* tetragonal BaReF₈ in P4/nmm, no. 129: r²SCAN shifted to the HSE06 gap static index of refraction (electronic only) 1.69, electronic part of the relative permittivity (ε_el) 2.86, index of refraction n for 589 nm light 1.71, birefringence Δn at long wavelengths 0.039, birefringence at 589 nm 0.038, Abbe number 45
* C10H12AgN3O6 in P-1: r²SCAN+rVV10 shifted to the HSE06 gap static index of refraction (electronic only) 1.77, electronic part of the relative permittivity (ε_el) 3.12, index of refraction n for 589 nm light 1.81, birefringence Δn at long wavelengths 0.305, birefringence at 589 nm 0.335, Abbe number 23